Simulation summary

I adatom on Ru(0001) already carrying 2.9 PF3 species/nm², in-plane cell area 1.02 nm²; rev-vdW-DF2; shortest I–Ru bond length between adsorbate and surface: 2.71 Å